DFT results

r2SCAN ΔSCF on r2SCAN+rVV10 geometries run on hydroxylated α-Al2O3(0001), with 15.3 bridging OH per nm², surface Al atom (bonded to 5 O; 1.4 Å below the adsorbate-free surface's top heavy atom) beside intact adsorbed MoOCl4, coverage 0.73 per nm² (remark: its lab check passed, but had no case like this; its calibration, in a metal, may not carry over; a bond of the surface opens) finished: aluminum 2p3/2 ionisation energy referred to the adsorbate-free surface's vacuum level after calibration against a single measured line = 77.95 eV